Simulation summary

Within r2SCAN+D3(BJ), a N-for-S substitution (site 6 of 6) in TaSn4S6Se4 [P3m1] (1 in 18) is found to have a substitution energy of 2.93 eV. Within r2SCAN, Cd substituting for Ag (site 1 of 3) in Ag6Cu [I4/mmm] (1 in 30) is found to have a substitution energy of -0.19 eV. Within r2SCAN+rVV10, a Se-for-Te substitution (5-fold site) in TaCoTe2 [P21/c] (1 in 16) (remark: doubtful: it includes the strain energy of another functional's geometry) is found to have a substitution energy of -0.47 eV. Within PBEsol, a Ge-for-Sb substitution in Mg2InSbN4 [Pmn21] (1 in 4) is found to have a substitution energy of 0.41 eV. Within PBEsol, Si substituting for C (next to 3 Cr and 3 Hf) in Hf3CrAl2C2 [P3m1] (1 in 8) is found to have a substitution energy of 0.66 eV. A Sn-for-Ga substitution (next to 4 Sb) in Ga4Al2AsSb5 [P1] (1 in 12) was studied in PET-MAD-S 1.6 (machine-learned potential), where its substitution energy equals 0.65 eV. A Fe-for-Si substitution in hexagonal chromium disilicide (1 in 18) was studied in PBEsol (remark: doubtful), where its substitution energy equals 1.29 eV. Within r2SCAN, Cd substituting for In (next to 2 P and 2 Sb) in In2Ga3P2Sb3 [Cm] (1 in 6) (remark: doubtful) is found to have a substitution energy of 0.39 eV. Within SCAN+rVV10, a Sb-for-As substitution (site 3 of 3) in ScAs3S6 [P21/m] (1 in 12) (remark: doubtful: it includes the strain energy of another functional's geometry) is found to have a substitution energy of -0.24 eV. Within r2SCAN, a Pt-for-Pd substitution in Pd6S [P-31c] (1 in 36) is found to have a substitution energy of 0.15 eV. An As-for-Se substitution in Cu3NbS3Se [R3m] (1 in 4) was studied in HSE06, where its substitution energy equals 2.28 eV. Within r2SCAN, a C-for-Si substitution in Ca3SiO [Imma] (1 in 6) is found to have a substitution energy of 3.32 eV. A Bi-for-Sb substitution in famatinite (Cu3SbS4) (1 in 4) was studied in r2SCAN+SOC (remark: doubtful: it includes the strain energy of another functional's geometry), where its substitution energy equals 0.46 eV. N substituting for O (site 1 of 6) in La3LuO6 [Pm] (1 in 18) was studied in r2SCAN+D4, where its substitution energy equals 5.44 eV. Within HSE06, a Sn-for-Bi substitution in bismuth oxytelluride [I4/mmm] (1 in 10) (remark: doubtful: it includes the strain energy of another functional's geometry) is found to have a substitution energy of 0.25 eV. Within BLYP, a Sn-for-In substitution in LaCuIn [P31m] (1 in 9) (remark: doubtful: it includes the strain energy of another functional's geometry) is found to have a substitution energy of -0.12 eV. Within PBEsol, an As-for-N substitution (site 4 of 4) in YSc6N7 [Immm] (1 in 14) is found to have a substitution energy of 3.98 eV. Within PET-OMat-S (machine-learned potential), a Ta-for-Ti substitution in TiMn2Ge [Fm-3m] (1 in 8) is found to have a substitution energy of 0.49 eV. Within r2SCAN+rVV10, a P-for-S substitution (site 2 of 4) in Y5S7 [C2/m] (1 in 21) is found to have a substitution energy of 1.98 eV. Bi substituting for Se in Cu2CdSnS2Se2 [Fmm2] (1 in 8) was studied in PBEsol, where its substitution energy equals 1.70 eV. A La-for-Y substitution in YRhSb [F-43m] (1 in 8) was studied in PBEsol, where its substitution energy equals 0.30 eV. A Cu-for-Ni substitution in ScMnNi4 [F-43m] (1 in 16) was studied in PBEsol, where its substitution energy equals 0.29 eV. Within r2SCAN, a S-for-P substitution in Ta3AsP2 [P-6m2] (1 in 8) is found to have a substitution energy of -0.17 eV. A C-for-As substitution (site 3 of 5) in In4Ga4P3As5 [Pm] (1 in 10) was studied in SCAN+rVV10 (remark: doubtful: it includes the strain energy of another functional's geometry), where its substitution energy equals 2.74 eV. Within rVV10, a Pb-for-In substitution (site 1 of 4) in In4Ga4Se7Te [Pm] (1 in 8) is found to have a substitution energy of 1.09 eV. A La-for-Ti substitution (15-fold site) in Ti5Sn3 [P63/mcm] (1 in 20) was studied in HSE06, where its substitution energy equals 0.59 eV. A Pb-for-Ga substitution (site 2 of 2) in Sc9Ga3O2 [P-3m1] (1 in 6) was studied in r2SCAN, where its substitution energy equals 0.40 eV. Within HSE06, a Sb-for-Mo substitution (site 2 of 2) in TiMo2TaSe8 [Pmm2] (1 in 8) (remark: doubtful: it includes the strain energy of another functional's geometry) is found to have a substitution energy of 2.65 eV. A Ru-for-Co substitution (site 1 of 5) in Fe3Co5 [P4mm] (1 in 20) was studied in PBEsol, where its substitution energy equals 0.55 eV. Within r2SCAN+SOC, a Pb-for-Mo substitution (site 1 of 4) in TaMo3 [P4/mmm] (1 in 24) (remark: doubtful: it includes the strain energy of another functional's geometry) is found to have a substitution energy of 2.82 eV. Within r2SCAN+SOC, an In-for-Mg substitution in MgYAu2 [Fm-3m] (1 in 8) is found to have a substitution energy of 0.09 eV. Na substituting for Ca in CaYNi2As2 [P-3m1] (1 in 4) was studied in HSE06, where its substitution energy equals 1.93 eV.